DFT results

rev-vdW-DF2 run on α-cristobalite SiO2(101) surface with 4.9 single silanol groups per nm², band of the skeletal bend at CH bonded to two C and Hf (the lower in wavenumber of 2 such; 2 modes per cell) at the reacting site after the step O-Hf(C5H5)(NMe2)(OH)* + H2O → O-Hf(C5H5)(OH)2* + HNMe2 (earlier: HfCp(NMe2)3 binds at O-H and loses NMe2 as HNMe2, then H2O replaces the grafted group's NMe2 with OH, releasing HNMe2), A_cell = 1.6 nm² (remark: such values missed their lab check in r2SCAN+rVV10; the product may have lower forms) finished: intensity-weighted ⟨ν̃_harm⟩ = 607 cm^-1